Simulation summary

| compound | space group | system | functional | remark | result |
|---|---|---|---|---|---|
| Nb2S5(010) slab | Pmmn | 15.1 Å thick film | DFT (PBE) | doubtful: it includes the strain energy of another functional's geometry | surface energy 0.27 J/m² |
| HfZrSiGeO8 | I-4 | - | MACE-MPA-0 (machine-learned potential) | - | volume 10.4 Å³ per atom |
| CoPt2Ni | Pmmm | - | DFT (PBEsol) | - | net magnetic moment 0.84 μB per atom |
| Si2CGe | P-4m2 | - | AM05 | - | density of states within about 0.4 eV of the Fermi level 0.185 states/eV per atom |